Calculations on TaNb$_2$Ge$_6$ [C222] with PBE (remark: doubtful: it includes the strain energy of another functional's geometry) yield an enthalpy of mixing ΔH$_{mix}$ from the P3212 end members TaGe$_2$ and NbGe$_2$ of -0.949 meV per atom.